Computed values

According to r2SCAN meta-GGA, AgCr2S4 in C2/m (remark: elastically unstable) has a single-crystal elastic constant C11 of 65.1 GPa, a single-crystal elastic constant C12 of 42.6 GPa, a single-crystal elastic constant C13 of 53.7 GPa, a single-crystal elastic constant C22 of 132 GPa, a single-crystal elastic constant C23 of 55.9 GPa and a single-crystal elastic constant C33 of 117 GPa.

According to r2SCAN shifted to the HSE06 gap, cubic Sr2YRuO6 in Fm-3m, cubic has an α_dir(589 nm) of 0.00 per μm and a limiting efficiency of a 0.5-micrometre-thick solar cell based on the direct absorption spectrum of 5.0 %.

At the r2SCAN meta-GGA level, orthorhombic La2NiTiS5 in Cmc21, orthorhombic shows a modulus of rigidity (G) of 40.8 GPa, a Young's modulus E of 105 GPa, a transverse contraction ratio of 0.29, a density of 4.97 g/cm3, a bulk modulus of 81.5 GPa and a universal anisotropic index of 0.27.

At the r2SCAN meta-GGA level, hexagonal TbHg3 in P63/mmc, hexagonal shows a volume per atom of 23.4 Å^3/atom.

At the r2SCAN meta-GGA level, MgRhGe in I4/mmm shows a calculated energy gap of 0.00 eV.

At the HSE06 hybrid DFT level, RbPtWO6 in Imma shows a calculated direct gap E_g^dir of 0.18 eV.

At the r2SCAN meta-GGA level, Zr5NbC6 in C2/m shows a CIELAB lightness of 70, a CIE 1976 a* coordinate of 1, a b* value of 0.00 and a chroma (C*_ab) of 1.

According to r2SCAN meta-GGA, monoclinic Er2CoSi2 in C2/m, monoclinic has a reflectivity (450 nm) of 42 %, a reflectivity (550 nm) of 44 %, a reflectivity (633 nm) of 47 % and a reflectivity (650 nm) of 47 %.

At the r2SCAN+U level, Fe3TiSb2(PO4)6 in P1 shows a bulk modulus B_0 of 61 GPa.

At the r2SCAN+U level, Ba3Pu2MoO9 in Pc shows a 5p orbital population per Ba atom (occupied states) of 5.9, a Ba 5p-band center vs. VBM (occupied states) of -12.45 eV, a 6d orbital population per Pu atom (occupied states) of 1.5, a Pu 6d-band center vs. VBM (occupied states) of -3.99 eV, a 5f orbital population per Pu atom (occupied states) of 4.8 and a Pu 5f-band center vs. VBM (occupied states) of -1.75 eV.

At the r2SCAN+rVV10 level, monoclinic KCdPdCl6 in C2, monoclinic shows an avg. Bader charge (K) of 0.87 e, an avg. Bader charge (Cd) of 1.22 e, an avg. Bader charge (Pd) of 0.98 e and an avg. Bader charge (Cl) of -0.51 e.

According to r2SCAN meta-GGA, tetragonal Pt5TlP in P4/mmm, tetragonal has a minimum Pt–P interatomic distance of 2.43 Å and a minimum Pt–Tl interatomic distance of 2.81 Å.

At the r2SCAN+rVV10 level, monoclinic Rb2PaNp2Se6 in C2/m, monoclinic shows an average QTAIM atomic volume of Rb of 29.6 Å^3, an average QTAIM atomic volume of Pa of 21.6 Å^3, an average QTAIM atomic volume of Np of 22.3 Å^3 and an average QTAIM atomic volume of Se of 39.2 Å^3.

At the r2SCAN+rVV10 level, InAlSb2 in R3m shows a magnitude of the Al quadrupole coupling constant of 0.742 MHz and a position of the highest-frequency peak in the aluminum NQR spectrum of 0.223 MHz.

According to r2SCAN meta-GGA, monoclinic Sc6GaAs2S3 in C2/m, monoclinic has a gallium electric field gradient (V_zz) of 6.56 ×10²¹ V/m², a Ga-site field-gradient asymmetry parameter of 0.51, a magnitude of the Ga quadrupole coupling constant of 27.1 MHz, a position of the highest-frequency peak in the gallium NQR spectrum of 14.1 MHz, an arsenic electric field gradient (V_zz) of -0.72 ×10²¹ V/m² and an As-site field-gradient asymmetry parameter of 0.74.

At the r2SCAN meta-GGA level, tetragonal Lu3NiRh2 in P4/mmm, tetragonal shows a ρλ figure of merit along the worst transport axis of 16.1 ×10⁻¹⁶ Ω m².